First-principles data

Within r²SCAN, ordered CsAl0.5In0.5C2O6 (space group P-1, No. 2) (lattice parameters set to Cs2AlGaC4O12 values) (remark: doubtful) is found to have an electron effective mass of 1.06 electron masses.